α-cristobalite SiO2(101) with 4.9 single silanols per nm², band of the antisymmetric C-H stretch of CH2 bonded to C and O (the higher in wavenumber of 2 such; one mode per cell) at the reacting site after the step O-HfCl3* + glycol → O-HfCl2(OCH2CH2OH)* + HCl (earlier: HfCl4 binds at O-H and loses Cl as HCl), 1.6 nm² cell / PBEsol (remark: another conformer than in r2SCAN+rVV10; the product may have lower forms) / mean length of the stretching bonds 1.105 Å